DFT results

gas-phase protolysis Pt(acac)2 + CH3CH(CH3)OH → Pt(CH3CH(CH3)O)(acac) + Hacac, Hacac: acetylacetone (enol), acac: acetylacetonate
functional: ωB97X-D3(BJ)
activation entropy ΔS‡ at 298 K and 1 bar for the singlet pathway from isolated reactants: -171.9 J/(mol K)
ZPE correction to the singlet barrier height measured from the isolated reactants: -7.3 kJ mol⁻¹

gas-phase protolysis Ni(CH2CHCH2)Cp + CH3CH2OH → Ni(CH2CHCH2)(CH3CH2O) + CpH
functional: ωB97X-D3(BJ)
activation entropy ΔS‡ at 298 K and 1 bar for the singlet pathway from isolated reactants: -166.9 J/(mol K)
ZPE correction to the singlet barrier height measured from the isolated reactants: -8.7 kJ mol⁻¹

gas-phase ligand exchange PtH2(CH3)Cp + SiH4 → PtH3Cp + SiH3CH3
functional: ωB97X-D3(BJ)
activation entropy ΔS‡ at 298 K and 1 bar for the singlet pathway from isolated reactants: -158.0 J/(mol K)
ZPE correction to the singlet barrier height measured from the isolated reactants: 4.5 kJ mol⁻¹

the gas-phase oxidative addition Rh(acac)(cod) + CH4 → RhH(acac)(CH3)(cod), acac: acetylacetonate, cod: 1,5-cyclooctadiene
functional: ωB97X-D3(BJ)
activation entropy ΔS‡ at 298 K and 1 bar for the singlet pathway from isolated reactants: -134.7 J/(mol K)
ZPE correction to the singlet barrier height measured from the isolated reactants: -1.4 kJ mol⁻¹

the gas-phase ligand exchange InF3 + SiH(CH3)3 → InHF2 + SiF(CH3)3
functional: ωB97X-D3(BJ)
activation entropy ΔS‡ at 298 K and 1 bar for the singlet pathway from isolated reactants: -162.6 J/(mol K)
ZPE correction to the singlet barrier height measured from the isolated reactants: 2.0 kJ mol⁻¹

gas-phase protonolysis (CH3C5H4)Pt(CH3)3 + PH3 → Pt(CH3)3(PH2) + CH3C5H5, MeCpH: 1-methylcyclopentadiene
functional: ωB97X-D3(BJ)
activation entropy ΔS‡ at 298 K and 1 bar for the singlet pathway from isolated reactants: -158.9 J/(mol K)
ZPE correction to the singlet barrier height measured from the isolated reactants: -1.0 kJ mol⁻¹